Calculated properties

[r²SCAN+rVV10] NbMoSe4 in Cm, freestanding sheet, 2-layer: DOS near E_F (about ±0.2 eV) = 0.591 states/eV per atom
[LDA] MoGeSi in I4mm, (100) face, 4.9 Å thick film: DOS near E_F (about ±0.2 eV) = 0.571 states/eV per atom
[PBE] CdHfO3 in R3c, (11-20) face, 11.0 Å thick film (remark: doubtful: it includes the strain energy of another functional's geometry): specific surface energy = 1.1 J/m^2
[r2SCAN] WIrO4 in I41md, neutral iridium vacancy defect, supercell of 24 atoms: DOS near E_F (about ±0.4 eV) = 0.219 states/eV per atom
[EAM (force field)] W2Mo in I4/mmm, (001) face, 14.2 Å thick film: specific surface energy = 3.2 J/m^2
[PBEsol] C54 TiGe2 in Fddd, (100) surface, 3.8 Å film: mean nearest-neighbour (NN) spacing = 2.516 Å, film thickness t from the outermost nuclear positions = 2.389 Å, shortest interatomic contact = 2.442 Å
[PBEsol] Mg5S4Se in R3m, (11-20) face, 6.0 Å thick film: calculated direct band gap = 2.907 eV
[PBE+D3] ilmenite-type ZnSnO3, (0001) face, 4.7 Å thick film: ionisation energy = 6.6 eV
[HSE06] CdSe, (10-10) film, about 8 Å thick, with Te for the outermost Se: calculated band gap E_g = 1.8 eV
[LDA] HfS2 in P63/mmc, sheet, 4 layers: CBM depth below vacuum = 6.3 eV
[PBEsol] GaAl2P2Sb in P3m1, neutral antimony on the gallium site, supercell of 24 atoms: calculated energy gap between occupied and unoccupied states = 0.000 eV
[MACE-MPA-0 (machine-learned potential)] MgZn2O3 in I-4m2, neutral magnesium on the zinc site, -2.4% biaxial (001) strain, 30-atom supercell, elemental reference states: E_form = -2.4 eV